Ta2O3Br3 (space group P4/mmm) was studied in HSE06 hybrid DFT, where its enthalpy of formation equals -2.0 eV/atom.
AgAsSe (space group Pnma) was studied in r2SCAN meta-GGA, where its enthalpy of formation equals -0.1 eV/atom.
BiAg4Li8Sb3 (space group P-43m) was studied in r2SCAN meta-GGA, where its enthalpy of formation equals -0.5 eV/atom.
Within HSE06 hybrid DFT, Cu7K5O6 (space group Immm) is found to have an enthalpy of formation of -0.9 eV/atom.
SrRh2Sb2 (space group P4/nmm) was studied in r2SCAN meta-GGA, where its enthalpy of formation equals -0.8 eV/atom.
Within r2SCAN meta-GGA, YSbO4 (space group C2/c) is found to have an enthalpy of formation of -2.6 eV/atom.
Within r2SCAN meta-GGA, Ta2Au3Cu3Te8 (space group R3m) is found to have an enthalpy of formation of -0.3 eV/atom.
Within r2SCAN meta-GGA, NaAs (space group Immm) is found to have an enthalpy of formation of -0.3 eV/atom. In experiments on NaAs (P212121), the formation enthalpy is -96.2 kJ/mol (single crystal, 298.15 K).